Computed values

Compound & Symmetry & Case & Functional & Remark & Result & expt. \\
\hline
BaSi$_{6}$ & No. 63 & - & DFT (PBEsol) & doubtful: it relaxed to a cell whose proportions differ from the given one's by over 8% & DOS within ~0.4 eV of E$_{F}$ 0.320 states/eV per atom & - \\
CaGeO3 perovskite & Pnma & Zn substituting for Ge, 1 in 8 & r2SCAN meta-GGA & - & substitution energy 4.35 eV & - \\
Ag$_{3}$Al & No. 15 & neutral Al antisite on the Ag site ($\mathrm{Al_{Ag}}$) (next to 9 Ag and 3 Al), 32-atom cell, Ag-rich & PET-OMAD-S (machine-learned potential) & - & defect formation enthalpy ΔH$_{f}$ 0.13 eV & - \\
2H-cadmium diiodide & - & freestanding sheet, 4 layers & LDA+SOC & - & E$_{vac}$ − E$_{VBM}$ 6.05 eV & - \\
BaZrAs$_{2}$O$_{8}$ & No. 147 & Sb-on-As substitution ($\mathrm{Sb_{As}}$), 1 in 6 & r2SCAN+D3(BJ) & - & theoretical maximum gap around the Fermi energy 4.104 eV; theoretical HOMO-LUMO gap 4.104 eV & - \\
(101)-oriented Ti$_{3}$Ru$_{2}$Au surface & No. 123 & 11.6 Å film & r2SCAN meta-GGA & - & mean distance to the closest neighbouring atom 2.575 Å; film thickness (nucleus to nucleus) 10.21 Å; closest atom–atom distance 2.413 Å & - \\
(010)-oriented SrCoTeO$_{5}$ surface & No. 15 & 9.4 Å film & HISS & - & magnetic moment 0.38 μ_B/atom & - \\
ZrNbSb & No. 62 & - & r2SCAN meta-GGA & - & DOS within ~0.4 eV of E$_{F}$ 0.456 states/eV per atom & - \\
(10-10)-oriented SrPd$_{2}$Ga surface & No. 194 & 11.3 Å film & SOGGA & - & DOS within ~0.2 eV of E$_{F}$ 0.557 states/eV per atom & - \\
LiLuSTe & P3m1 & Cl substituting for Te, 1 in 9 & DFT (PBEsol) & doubtful & total magnetic moment per cell 0.001 μB; largest local magnetic moment (spin contribution) 0.000 μB & - \\
Cd$_{5}$ZnSe$_{4}$Te$_{2}$ & No. 156 & Cl-on-Se substitution ($\mathrm{Cl_{Se}}$) (site 2 of 4), 1 in 16 & r2SCAN meta-GGA & - & a-axis length 4.433 Å; lattice constant c 21.47 Å; average distance from the impurity site to the 4 nearest atoms 3.105 Å; ΔV$_{atom}$/V$_{atom}$ 1.931 % & - \\
CaLaIr & No. 62 & neutral Ir vacancy defect ($\mathrm{v_{Ir}}$), 24-atom cell, from the pure elements & HSE06 hybrid DFT & doubtful: it includes the strain energy of another functional's geometry & defect formation enthalpy ΔH$_{f}$ 1.84 eV & - \\
(10-11)-oriented Sb$_{3}$Te$_{2}$ surface & No. 166 & 10.9 Å film & r2SCAN+SOC & - & DOS within ~0.2 eV of E$_{F}$ 0.285 states/eV per atom & - \\
BaSrCaFeO$_{6}$ & No. 216 & - & HSE06 hybrid DFT & - & largest local magnetic moment (spin contribution) 2.630 μB & - \\
(110)-oriented RuPt surface & No. 129 & 3.8 Å film & DFT (PBEsol) & - & DOS within ~0.2 eV of E$_{F}$ 1.531 states/eV per atom & - \\
MgPb$_{2}$SSe$_{2}$ & No. 156 & neutral Pb antisite on the S site ($\mathrm{Pb_{S}}$), 24-atom cell & r2SCAN meta-GGA & - & theoretical maximum gap around the Fermi energy 0.203 eV & - \\
ScMoB$_{2}$ & No. 38 & - & MACE-MPA-0 (machine-learned potential) & - & lowest optical phonon frequency at Γ (imaginary shown as negative) 201.1 cm^-1 & - \\
Mg2Ge & P-62m & - & rVV10 & doubtful: it includes the strain energy of another functional's geometry & heat of formation -0.17 eV atom⁻¹ & Mg2Ge (CaF2 type (C1), Fm-3m): formation enthalpy = -115 kJ/mol, or -0.399 eV/atom (298 K) \\
CoNi2Zn & R-3m & (10-10) surface, 5.8 Å film & r2SCAN+rVV10 & doubtful: it includes the strain energy of another functional's geometry & surface energy per unit area 2.30 J/m2 & - \\
Hf$_{4}$SiN$_{3}$ & No. 194 & - & r2SCAN+SOC & - & DOS within ~0.4 eV of E$_{F}$ 0.354 states/eV per atom & - \\
ScZnSn & No. 62 & neutral Sn vacancy defect ($\mathrm{v_{Sn}}$), 24-atom cell & HSE06 hybrid DFT & - & DOS within ~0.4 eV of E$_{F}$ 0.413 states/eV per atom & - \\
BaAgSbSe3 & P21/m & - & DFT (PBEsol) & doubtful & static dielectric constant ε$_{0}$ 46.0 & - \\
La$_{3}$ScO$_{6}$ & No. 146 & - & DFT (PBEsol) & - & volume 15.4 Å^3/atom & - \\
(110)-oriented Ti$_{2}$V$_{2}$GaS$_{8}$ surface & No. 44 & 14.5 Å film & HSE06 hybrid DFT & - & magnetic moment 0.38 μ_B/atom & - \\
FeNi$_{5}$B$_{6}$ & No. 38 & - & DFT (PBEsol) & - & DOS within ~0.4 eV of E$_{F}$ 0.368 states/eV per atom; spin polarisation in the vicinity of the Fermi level -7.62 %; largest local magnetic moment (spin contribution) 0.719 μB & - \\
weberite-type Ag2CoAlF7 & - & - & r2SCAN meta-GGA & - & largest local magnetic moment (spin contribution) 2.697 μB & - \\
Sr2Mg5Si3 & Cmm2 & Ba substituting for Sr (12-fold site), 1 in 6 & DFT (PBEsol) & - & DOS within ~0.4 eV of E$_{F}$ 0.314 states/eV per atom & - \\
Sc$_{3}$SiSe & - & (100)-oriented film, about 15 Å thick (on the ordered crystal's own axes), with Y for the outermost Sc & MS0 & - & vacuum work function 2.79 eV & - \\
Sc4BiSe3 & Pmmm & neutral Sc-on-Bi antisite, 32-atom cell, from the pure elements & HSE06 hybrid DFT & doubtful: it includes the strain energy of another functional's geometry & defect formation enthalpy ΔH$_{f}$ 3.07 eV & - \\
Sr9Al8SnSi18 & C2/m & close pair & SOGGA11 & doubtful: it includes the strain energy of another functional's geometry & pair interaction energy E$_{int}$ (negative values indicate attraction) 0.031 eV & - \\
Ti4Ru5Ga & P4/mmm & (110) surface, 6.5 Å film & r2SCAN meta-GGA & - & surface energy per unit area 2.69 J/m2 & - \\
GdCu & - & (110)-oriented film, about 12 Å thick, with In for the outermost Cu & DFT (PBEsol) & - & magnetic moment 3.63 μ_B/atom & - \\